DFT results

At the DFT-LDA level, Pd6TeS5 in R32 (remark: doubtful: it includes the strain energy of another functional's geometry) shows an energy of mixing ΔE_mix (reference states: PdTe and PdS, both in space group P63/mmc) of 33.29 meV/atom.
According to r2SCAN meta-GGA, Pd3TeS2 in R32 (remark: doubtful: the cell and its end members may not have kept one structure) has an energy of mixing ΔE_mix (reference states: PdTe and PdS, both in space group P63/mmc) of 40.66 meV/atom.